We ran rev-vdW-DF2 on the reaction Ir(hfac)(CO)2* + O* → Ir(hfac)(CO)* + CO2* on Ir(111) precovered with 5.0 O per nm² (1.61 nm² cell, hfac: hexafluoroacetylacetonate) (remark: this method missed its lab check on clean surfaces' barriers; the barrier may be far too high, as the path may not begin at the reactant's lowest pose; the barrier may be too low, as DFT didn't follow the whole path; DFT didn't follow the whole path) and found that its E_TS − E_IS, with the reactants adsorbed separately as the initial state is 2.14 eV.

We ran RPBE//rev-vdW-DF2 on the reaction Ru(C2H5)Cp(CO)2* + O* → Ru(cyclo[CCHCHCHCH])(C2H5)(CO)2* + OH* on Ru(10-15) precovered with 5.9 O per nm² (1.69 nm² cell) (remark: the layer rearranges into a higher form than its reference, and a lower one may exist; the barrier may be far too high, as the path may not begin at the reactant's lowest pose; the search may have missed a lower arrangement of the layer) and found that its E_TS − E_IS, with the reactants adsorbed separately as the initial state is 1.54 eV.

We ran RPBE//rev-vdW-DF2 on the CH2C(O)CHC(O)O* + O* → CHC(O)CHC(O)O* + OH* step on the (111) surface of Pt and found that its E_TS − E_IS, with the reactants adsorbed separately as the initial state is 1.61 eV.

We ran optB88-vdW//rev-vdW-DF2 on the reaction MoCp2Cl2* + Al* → MoCp2Cl* + AlCl* on Mo(110) precovered with 14.3 Al per nm² (1.75 nm² cell) (remark: the same calculation in rev-vdW-DF2 missed its lab check on clean surfaces' barriers; the barrier may be too high, as the path starts above the reactants' lowest state; a lower path, on which other bonds change too, may exist) and found that its E_TS − E_IS, with the reactants adsorbed separately as the initial state is 0.81 eV.

We ran RPBE//rev-vdW-DF2 on the reaction Rh(CH2CHCHCH2)(Cp)* + O* → Rh(cyclo[CCHCHCHCH])(CH2CHCHCH2)* + OH* on Rh(100) (remark: an adsorbate's ring lies on the surface, and has nearly left its metal; a lower path, on which other bonds change too, may exist) and found that its E_TS − E_IS, with the reactants adsorbed separately as the initial state is 1.58 eV.

We ran rev-vdW-DF2 on the reaction Hf(MeCp)2(NH2)* + H* → Hf(MeCp)(NH2)* + MeCpH* on Hf/N-terminated HfN(100) (MeCpH: 1-methylcyclopentadiene) (remark: this method missed its lab check; the saddle is only one stage's, and another may be higher; DFT didn't follow the whole path) and found that its E_TS − E_IS, with the reactants adsorbed separately as the initial state is 1.24 eV.

We ran RPBE//rev-vdW-DF2 on the reaction AlH(CH3)2Cl* + RuCl3* → Al(CH3)2Cl* + RuHCl3* on the Al/Ru-terminated RuAl(110) surface (remark: an earlier saddle may be higher) and found that its E_TS − E_IS, with the reactants adsorbed separately as the initial state is 0.00 eV.

We ran r²SCAN+rVV10//rev-vdW-DF2 on the surface reaction SiCl_ads + H_ads → HCl_ads + Si_ads on Co(0001) (remark: the same calculation in rev-vdW-DF2 missed its lab check; the path's real top is probably higher; only an estimate, as no saddle converged) and found that its E_TS − E_IS, with the reactants adsorbed separately as the initial state is 1.95 eV.

When the reaction Cu(Cp)* + H* → Cu* + CpH* on Al/Cu-terminated θ-CuAl2(101) is calculated with r²SCAN+rVV10//rev-vdW-DF2 (remark: the same calculation in rev-vdW-DF2 missed its lab check; the saddle is only one stage's, and another may be higher; DFT didn't follow the whole path), the E_TS − E_IS, with the reactants adsorbed separately as the initial state is 1.16 eV.

We ran r²SCAN+rVV10//rev-vdW-DF2 on the reaction Ni(Cp)* + H* → Ni* + CpH* on Ni(111) (remark: the same calculation in rev-vdW-DF2 missed its lab check; the saddle is only one stage's, and another may be higher; DFT didn't follow the whole path) and found that its E_TS − E_IS, with the reactants adsorbed separately as the initial state is 1.33 eV.

We ran r²SCAN+rVV10//rev-vdW-DF2 on the HCOOH* + Br* → HCOO* + HBr* step on the (110) surface of W (remark: the same calculation in rev-vdW-DF2 missed its lab check) and found that its E_TS − E_IS, with the reactants adsorbed separately as the initial state is 1.59 eV.

When the reaction H2* + Cl* → HCl* + H* on Ni/Si-terminated NiSi(010) (axes b < a < c) is calculated with r²SCAN+rVV10//rev-vdW-DF2 (remark: the same calculation in rev-vdW-DF2 missed its lab check), the E_TS − E_IS, with the reactants adsorbed separately as the initial state is 0.89 eV.

When the reaction Si2H6* + Br* → SiH3SiH2* + HBr* on Si-terminated NbSi2(10-12) precovered with 6.5 Br per nm² (1.53 nm² cell) is calculated with r²SCAN+rVV10//rev-vdW-DF2 (remark: the same calculation in rev-vdW-DF2 missed its lab check on clean surfaces' barriers; the surface itself rearranges; an adsorbed state may be short-lived; the barrier may be too high, as the path starts above the reactants' lowest state; the layer rearranges into a higher form than its reference, and a lower one may exist), the E_TS − E_IS, with the reactants adsorbed separately as the initial state is 2.29 eV.

When the reaction Ir(CH2CHCH2)(CO)3* + H* → Ir(CO)3* + CH3CHCH2* on Si-terminated IrSi(011) (axes b < a < c) is calculated with optB88-vdW//rev-vdW-DF2 (remark: the same calculation in rev-vdW-DF2 missed its lab check; a lower path, on which other bonds change too, may exist; a much lower path may exist), the E_TS − E_IS, with the reactants adsorbed separately as the initial state is 1.21 eV.

When the reaction Mo((CH3)3CN)2(N(CH3)2)2* + H* → Mo((CH3)3CN)2(N(CH3)2)* + HN(CH3)2* on Mo/Si-terminated tetragonal MoSi2(110) is calculated with optB88-vdW//rev-vdW-DF2 (remark: the same calculation in rev-vdW-DF2 missed its lab check), the E_TS − E_IS, with the reactants adsorbed separately as the initial state is 1.13 eV.

We ran rev-vdW-DF2 on the reaction Ni(iPr-amd)2* + H* → Ni(iPr-amd)* + HiPr-amd* on Al-terminated Ni2Al3(10-11) (HiPr-amd: N,N'-diisopropylacetamidine, iPr-amd: N,N'-diisopropylacetamidinate) (remark: this method missed its lab check; the barrier may be far too high, as the path may not begin at the reactant's lowest pose) and found that its E_TS − E_IS, with the reactants adsorbed separately as the initial state is 1.76 eV.